Simulation summary

When Al2Te3 (Cc) is calculated with a model fitted to full electron-phonon transport (PBEsol, on bands fitted to HSE06's, with spin-orbit coupling), the peak power factor with holes is 5 μW/(cm K²).